CuInSn3S8 (R3m) by r2SCAN+rVV10 => calculated density 4.64 g/cm³, cohesive energy 3.78 eV atom⁻¹
DyNiSi (Pnma) by r2SCAN meta-GGA => calculated density 8.22 g/cm³, E_compound − E_competing phases -21 meV/atom, Fermi-level density of states 0.58 per eV per atom
CrS2 (P-3m1), (0001) facet by r2SCAN+rVV10 => work function Φ 6.51 eV
Ta3MoS8 (P6_3/mmc) by r2SCAN+rVV10 (remark: the magnetic order is undecided) => total magnetic moment per atom 0.00 Bohr magnetons per atom
V3B2 (P4/mbm) by r2SCAN, quasi-harmonic to first order => r²SCAN orientation-averaged coefficient of linear thermal expansion at room temperature 5.3 ×10⁻⁶ K⁻¹, r²SCAN mean coefficient of linear thermal expansion (CLTE) between 300 and 1000 K 6.8 ×10⁻⁶ K⁻¹, r2SCAN Grüneisen parameter γ at room temperature 1.37, isochoric temperature derivative of pressure at room temperature from r2SCAN 4.20 MPa/K
YCrTeO6 (P-31c) by HSE06 hybrid DFT => calculated bandgap 4.63 eV
Pb8RhGe7F48 (P-1) by PBE0 => V/N 17.4 Å³/atom
AgHgS (C2/m) by HSE06 hybrid DFT => calculated smallest direct gap 1.90 eV, calculated band gap with SOC 1.64 eV
orthorhombic LaScO3 by r2SCAN meta-GGA => separation between the STH level and the top of the valence band 1.16 eV, stabilisation energy of the self-trapped hole relative to the delocalised hole 0.349 eV
monoclinic tridymite (SiO2) (Cc) by r2SCAN meta-GGA => total magnetic moment per atom 0.00 Bohr magnetons per atom
Na3Sr2TaO6 (C2/m) by r2SCAN meta-GGA => bulk elastic modulus 71 GPa
GeS (Cmcm) by r2SCAN+D4 => total magnetic moment per atom 0.00 Bohr magnetons per atom